Crystal  Symmetry  Theory  Result
C₈H₆Cl₄CuN₄  P2₁/c  r²SCAN+rVV10  energy above hull 276 meV/atom; cohesive energy 4.65 eV/atom; density 2.14 g/cm³
K₂SrNp₂O₇  I4/mmm  r²SCAN+U  computed least direct gap 1.60 eV; computed band gap with spin-orbit coupling 1.03 eV